Q: What does HSE06 give for F on O's site next to N on O's site in beta-Ga2O3 [C2/m] (in its lowest form at each charge) (remark: not checked against measurements)?
A: The relaxation volume ΔV$_{rel}$ of the +1 charge state, Fermi energy at the valence band edge is 3.7 Å³ and the charge-state +1 relaxation volume, Fermi level pinned to the conduction band edge is 11.1 Å³.

Task: estimate the rev-vdW-DF2 result for Cu-doped W(110) (one substitutional dopant, site 4.4 Å below the surface) (remark: this method missed its lab check on pure metals).
Answer: E$_f$(Cu_W) with respect to solid Cu and W 1.46 eV

Q: What does ωB97X-D3(BJ) give for gaseous Ge(OAc)2⁺ (doublet, cation of: bis(acetato)germanium)?
A: The shortest distance from the central germanium atom to a ligand oxygen atom is 1.883 Å, the longest Ge(center)–O(ligand) distance is 1.985 Å, the min ∠O-Ge-O is 68 ° and the widest angle at germanium between two Ge–O bonds is 156 °.

Q: What does transition-state theory on HSE06//r2SCAN+rVV10 with r2SCAN+rVV10's prefactor give for a lone copper adatom on monolayer WSe$_2$ (remark: the same calculation in r2SCAN+rVV10 missed its lab check on barriers; only a scale, as the barrier is under 3 kT)?
A: The per-path rate constant for hopping in the lowest-barrier direction at 100 °C is 3.3e+11 s⁻¹, the per-path rate constant for hopping in the lowest-barrier direction at 250 °C is 7.3e+11 s⁻¹ and the per-path rate constant for hopping in the lowest-barrier direction at 400 °C is 1.1e+12 s⁻¹.

Q: What does r2SCAN give for an O atom (bonded to 1 Ga and 2 Zn; 2.99 Å from the defect) at an O vacancy (charge 0; the missing O was bonded to 1 Ga and 3 Zn; nearest metals Ga at 1.6 Å, Zn at 1.8 Å, Zn at 1.8 Å, Zn at 3.1 Å and Ga at 3.4 Å) in InGaZnO$_4$ (amorphous, quench rate = 3 K/ps) (remark: such values missed their lab check; a learned potential made the glass)?
A: The ¹⁷O quadrupole coupling C_Q (eQV_zz/h) is 5.26 MHz and the electric field gradient asymmetry parameter is 0.68.

Task: estimate the r2SCAN+rVV10//rev-vdW-DF2 result for CCHCHCHCO* → CCHCHCHC* + O* on Rh(111) precovered with 7.9 O/nm² (surface cell area 1.01 nm²) (remark: the same calculation in rev-vdW-DF2 missed its lab check on clean surfaces' barriers; the barrier may be too high, as the path starts above the reactants' lowest state; the layer rearranges into a higher form than its reference, and a lower one may exist; the search may have missed a lower arrangement of the layer; the slab's lower magnetic state isn't used).
Answer: ΔΔE_TS (covered − clean, each vs. gas phase) 2.70 eV

Q: What does transition-state theory on optB88-vdW//r2SCAN+rVV10 give for the reaction [C4H9S]* + Hf(MeCp)2Me2 → Me* + [C4H9S]Hf(MeCp)2Me (Hf(MeCp)2Me2 = dimethylbis(methylcyclopentadienyl)hafnium) at a full inhibitor layer of butanethiol (bound by BuSH + OH* → C4H9S* + H2O; 3.3 per nm²) on a-HfO$_2$ (6.7 OH/nm²) (lateral cell area 1.19 nm², under 10 Pa of gas) (remark: not checked against measurements; an unconfirmed saddle; in the adsorbed product the ligand only bridges to the surface; one patch of a glass that a learned potential made; with estimated vibrations)?
A: The log10 of the back-reaction rate constant in s⁻¹ at 250 °C is 11.9.

Task: estimate the r2SCAN+rVV10 on rescaled r2SCAN geometries result for one O atom captured by the Al monovacancy in RuAl [Pm$\bar{3}$m] (O with 2 Al and 2 Ru neighbors, one Ru leaving its site to form the antisite Ru_Al, incl. vacancy formation, μ_O from H$_2$O consumed and H$_2$ released, μ_Al from pure Al) (remark: not checked against measurements).
Answer: dissolution energy neglecting zero-point vibrations 4.53 eV and solution energy with zero-point vibrational energy (ZPVE) evaluated at the r2SCAN level 4.29 eV

Task: estimate the r2SCAN + T-matrix and Boltzmann transport result for substitutional Pt on the Ga site in hexagonal GaN (neutral charge state, spin moment 3 μ$_B$, defect density 1×10²⁰ cm⁻³) (remark: this method missed its lab check; leaves out scattering by the defect's spin or reorientation).
Answer: average inverse phonon lifetime due to defects at 1 THz 0.34 ns⁻¹, average inverse phonon lifetime due to defects at 1.5 THz 4.8 ns⁻¹, average inverse phonon lifetime due to defects at 2 THz 230 ns⁻¹, average inverse phonon lifetime due to defects at 3 THz 41 ns⁻¹, average inverse phonon lifetime due to defects at 4 THz 33 ns⁻¹ and average inverse phonon lifetime due to defects at 6 THz 52 ns⁻¹

Task: estimate the harmonic transition-state theory on rev-vdW-DF2 result for Ni(CO)$_4$* + O* → Ni(CO)$_3$* + CO$_2$* on Ni(111) (remark: this method missed its lab check on barriers; the barrier may be far too high, as the path may not begin at the reactant's lowest pose; only an estimate, as no saddle converged; a reactant or product has no intact minimum).
Answer: log10 k$_{fwd}$ (s⁻¹ per site, unit coverages) at 200 °C 2.7, log10 k$_{fwd}$ (s⁻¹ per site, unit coverages) at 300 °C 4.4 and log10 k$_{fwd}$ (s⁻¹ per site, unit coverages) at 400 °C 5.7

Q: What does PBEsol give for the Si adatom on the Si-terminated (001) surface of ThSi$_2$-type LaSi$_2$ (most stable bulk-truncated termination) (remark: the same calculation in r2SCAN missed its lab check on pure metals' adatoms; this ideal face wouldn't be stable in equilibrium)?
A: The activation barrier for surface hopping along the faster of two axes at right angles is 0.83 eV and the barrier height for defect migration along the slower of two perpendicular surface axes is 0.83 eV.

Q: What does r2SCAN give for the 11 non-hydroxyl O atoms (those within 4 Å of the defect) at interstitial H (charge -1; as a hydroxyl; nearest metals Zn at 2.2 Å, Zn at 2.4 Å, In at 2.6 Å, In at 2.6 Å and In at 2.7 Å) in amorphous In-Zn mixed oxide with a molar In-to-Zn ratio of 1:1 (remark: not checked against measurements; a learned potential made the glass; metals trap two of the electrons, and in HSE06 such forms are almost never as stable as charge +1; includes a lasting rearrangement of the glass; without the cell's charged background, about 0.2 eV higher per unit of positive charge)?
A: The average O 1s XPS binding-energy shift (initial-state approximation, referenced to the same atoms without the defect) is -0.19 eV.

Q: What does r2SCAN+rVV10 give for polar orthorhombic ZrO$_2$ (S.G. 29, Pca21), 6.25% O site vacancies, uncompensated (zero stress, Zr$_{32}$O$_{60}$ supercell, homogeneous switching via Pbcm with O atoms crossing the cation planes)?
A: The transition-state cell volume normalized per cation site is 32.28 Å³ and the computed electronic band gap (at the transition state) is 1.75 eV.

Q: What does ωB97M-V/C-PCM//B3LYP-D4 with no outer waters give for the aqueous complexation reaction Al(HO$_2$)$_2$(H$_2$O)$_4$⁺ + HO$_2$⁻ = Al(HO$_2$)$_3$(H$_2$O)$_3$⁰ + H$_2$O (ligand, in any protonation state: peroxide) (remark: the same calculation in ωB97M-V/SMD missed its lab check)?
A: The decadic logarithm of the complexation constant at 25 °C is 18.5.

Task: estimate the rev-vdW-DF2 result for Ru_Ir in IrAl(110) (Al/Ir-terminated, site depth 2.3 Å).
Answer: Ru height above the topmost atoms of the clean surface -2.33 Å, Ru displacement from the ideal lattice site 0.01 Å, closest ruthenium–aluminum contact distance 2.52 Å, closest ruthenium–iridium contact distance 2.98 Å, net Bader charge of Ru -1.55 e and greatest distance moved by a host atom 0.06 Å

Task: estimate the transition-state theory on r2SCAN+rVV10 result for the reaction Mo(CO)5* + H2 → Mo(CO)4(H2)* + CO on amorphous TiO2 substrate (OH coverage 4.1 nm⁻²) on which Mo(CO)6 has reacted to give surface-bound Mo(CO)5 and free CO (1.46 nm² supercell, gas pressure 10 Pa) (remark: not checked against measurements; one patch of a glass that a learned potential made; the ligand could probably leave far faster unaided).
Answer: log10 of the pre-exponential factor for the reaction from the adsorbed state in s⁻¹ at 250 °C 14.1 and log10(k/s⁻¹) from the adsorbed state at 250 °C 2.8

Q: What does RPBE//rev-vdW-DF2 give for CH$_3$C(O)NCH$_2$ on Ru(0001) (remark: the same calculation in rev-vdW-DF2 missed its lab check on binding energies)?
A: The ΔG$_{ads}$ (harmonic approximation, 200 °C, 10 Pa) is -0.06 eV, the ΔG$_{ads}$ (harmonic approximation, 300 °C, 10 Pa) is 0.25 eV and the ΔG$_{ads}$ (harmonic approximation, 400 °C, 10 Pa) is 0.54 eV.

Task: estimate the r2SCAN on HSE06 geometries result for substitutional In in diamond cubic Si [Fd$\bar{3}$m] (charge 0, spin 1/2, about Cs symmetry, nucleus: Si with 4 Si at 2.35 to 2.36 Å, 3.71 Å from the atom with the most spin, mean of 2 alike) (remark: the cell is far too small for this state).
Answer: net spin within the atom's Voronoi cell 0.024 electrons

Task: estimate the r2SCAN+rVV10 result for monoclinic (P21/c) Hf0.5Zr0.5O2 with uncompensated vacancies on 3.12% of the O sites (clamped to the polar phase's (001) plane at 0% biaxial strain, in its own lowest orientation, one quasi-random Hf16Zr16O62 cell).
Answer: average Bader charge of Hf 2.72 e, average Bader charge of Zr 2.52 e and average Bader charge of O -1.35 e

Task: estimate the RPBE-D3(0) on r2SCAN+rVV10 geometries result for one Kr atom on free-standing graphene with a six-atom hole (one ring) (remark: r2SCAN+rVV10 missed its lab check on the few such cases measured; partly strain, at r2SCAN+rVV10's lattice constant).
Answer: saddle-point energy for passage through the sheet, referenced to the gas phase 0.68 eV and energy barrier E$_b$ for crossing the membrane from the physisorption well 0.79 eV

Task: estimate the r2SCAN result for polar orthorhombic ZrO$_2$ (S.G. 29, Pca21), 1.56% O site vacancies, uncompensated ((111) thin film biaxially strained by +2%, Zr$_{32}$O$_{63}$ simulation cell, single-domain state, x_1 along the long axis, x_3 along P measured from fluorite) (remark: not checked against measurements).
Answer: e33 piezoelectric coefficient -1.74 C m⁻², e31 piezoelectric coefficient -2.84 C m⁻², e32 piezoelectric coefficient -2.20 C m⁻², e15 piezoelectric coefficient -0.43 C m⁻² and e24 piezoelectric coefficient 0.75 C m⁻²

Task: estimate the r2SCAN+rVV10 result for a single adatom of Mo on the Cu(111) substrate capped with one pseudomorphic Pd layer (remark: a lower site may have been missed; functionals disagree on its spin; the added element's arrangement is assumed).
Answer: nearest-neighbor Pd distance at the saddle point of the minimum-barrier hop 2.43 Å, elevation above the unadsorbed surface's outermost atom at the activated state of the easiest hop 2.11 Å, atoms-in-molecules (AIM) charge at the saddle point of the minimum-barrier hop 0.78 e and abs(μ$_{spin}$) on the adatom (Hirshfeld, easiest-hop saddle) 2.51 μ_B

Task: estimate the r2SCAN on r2SCAN+rVV10 geometries result for a surface Si atom (bonded to H and 3 N; 0.2 Å below the adsorbate-free surface's top heavy atom; one of 2 alike) beside reacted SiH4 (split into SiH3 (on N and Si) and H (on Si)) on bare β-Si3N4(0001) (coverage 0.67 per nm²) (remark: the surface is metastable, as it has a lower form; other products may be lower).
Answer: Bader charge on Si in the ground state 2.96 e, Bader atomic charge q(Si) in the core-hole final state, hole charge counted 2.70 e and spread of initial-state Si 2p3/2 binding-energy shifts over like sites (maximum minus minimum) 0.09 eV

Task: estimate the r2SCAN+rVV10 with PBEsol's Born charges and ε∞ result for perovskite CaTiO$_3$:Sc,Nb (1 Sc_Ti + 1 Nb_Ti per 8 f.u.) (minimum-energy configuration among those sampled, fully optimized, P1 symmetry, a ≤ b ≤ c in pseudocubic notation, monodomain, clamped-cell response at 0 K) (remark: this method missed its lab check; a very soft mode makes the permittivity uncertain along one axis; the cell is polar, so this may be a frozen ferroelectric's response; r2SCAN+rVV10 overestimates undoped CaTiO3's permittivity).
Answer: min. principal dielectric constant (static) 106, second-largest principal static dielectric constant 246 and largest principal static dielectric constant 411

Task: estimate the RPBE result for off-center O on Al's site in Os2Al3 [I4/mmm] (the 4e Al site) (remark: not checked against measurements).
Answer: defect formation energy relative to the lowest-energy O site at the Os-rich limit where a native defect becomes spontaneous 1.19 eV, defect formation energy relative to the lowest-energy O site at the Al-rich limit where a native defect becomes spontaneous 3.76 eV and formation energy above that of the most favorable O site, for chemical potentials at the middle of their allowed range 2.47 eV

Task: estimate the HSE06 result for an Si2=N• dangling bond near the Si$_3$N$_4$/Si(001) interface (1.6 Å into the amorphous Si3N4 from interface 2, total charge 0, reaction: N-H → bare N + H in a nearby bond) (remark: one path at one site in one model; the atom ends bonded to another, not bare; not checked against measurements).
Answer: reverse barrier 1.02 eV and energy change of the reaction (products minus reactants) 2.14 eV

Q: What does LDA on r2SCAN+rVV10 geometries give for a slab model of the orthorhombic Pca21 Hf$_{0.5}$Zr$_{0.5}$O$_2$ (110) surface (free-standing, 16 cation layers) (P$_s$ along c, interleaved Hf and Zr atomic layers, nothing adsorbed) (remark: not checked against measurements)?
A: The E$_{surf}$ (mean of both faces) is 1.79 J/m², the ΔE$_{tot}$ w.r.t. the bulk P21/c phase is 301.2 meV per cation, the total energy of the corresponding bulk phase relative to the bulk m-phase (P21/c) is 43.9 meV per cation and the size of the vacuum-level shift from one face to the other is 0.01 eV.

Q: What does HSE06 on r2SCAN geometries give for an In atom (neighbours O at 2.09, 2.11, 2.13, 2.21 and 2.32 Å; nearest metal In at 2.99 Å; 1.93 Å from the defect) at an O vacancy holding one H (charge 0; as H on metal; the missing O was bonded to 2 In, 1 Ga and 1 Zn; nearest metals In at 1.9 Å, In at 2.0 Å, In at 2.6 Å, In at 2.8 Å and Ga at 3.4 Å) in non-crystalline In–Ga–Zn oxide with [In]:[Ga]:[Zn] = 2:3:1 (remark: a learned potential made the glass; this form is never the stable one in HSE06)?
A: The integrated s spin density within the atom's PAW sphere is 0.031 electrons, the p-orbital spin population in the atom's PAW sphere is 0.036 electrons and the net spin of d character in the atom's projector augmented-wave sphere is 0.011 electrons.

Q: What does HSE06 (partly with r2SCAN force constants) + T-matrix and Boltzmann transport give for an interstitial Na atom in 3C-SiC (q = +1, defect density 1×10²⁰ cm⁻³, without phonon-carrier scattering) (remark: the same calculation in r2SCAN missed its lab check on dopants that give free carriers; the defect's scattering is probably a little low; may not be converged in the phonon mesh)?
A: The κ$_L$ (300 K, boundary MFP 20 nm) is 28.3 W/(m K), the κ$_L$ (300 K, boundary MFP 100 nm) is 63.4 W/(m K) and the κ$_L$ (300 K, boundary MFP 1000 nm) is 130 W/(m K).

Q: What does r2SCAN give for substitutional Ti on the Al site in ScAl$_7$N$_8$ [Cm] (atomically ordered alloy, substitution at the 2a Wyckoff site, 4 neighbouring N atoms, average site–N distance 1.91 Å) (remark: the spin is unsure)?
A: The no. of unpaired e⁻ (charge +1) is 0.0, the no. of unpaired e⁻ (charge 0) is 1, the no. of unpaired e⁻ (charge -1) is 2, the Ti site-projected magnetic moment inside the PAW augmentation sphere, defect charge 0 is 0.82 μ_B and the Ti site-projected magnetic moment inside the PAW augmentation sphere, defect charge -1 is 1.17 μ_B.

Task: estimate the HSE06 on r2SCAN geometries result for ZnO (P63mc) with Mo on 2.78% of the Zn sites (1.2×10²¹ cm⁻³) (periodic array of neutral dopants, at the undoped r2SCAN lattice, site symmetry 3m, no spin-orbit coupling) (remark: not checked against measurements).
Answer: fraction of the conduction band edge state on molybdenum 1.8 % and spin splitting at the bottom of the conduction band (E$_{minority}$ − E$_{majority}$) 0.315 eV

Task: estimate the RPBE//rev-vdW-DF2 result for Nb$_2$P [Pmma] (remark: not checked against measurements).
Answer: harmonic formation enthalpy at 298 K relative to solid Nb and black P -0.843 eV atom⁻¹